DFT results

chromium niobium oxide Cr2NbO6 (P4_2/mnm)
functional: r2SCAN
maximum atomic magnetic moment μ_max: 2.09 μB
saturation magnetization: 0.63 T
abs(P(EF)): 100 %
energy of the lowest non-ferromagnetic order relative to the ferromagnetic state: 32 meV per magnetic atom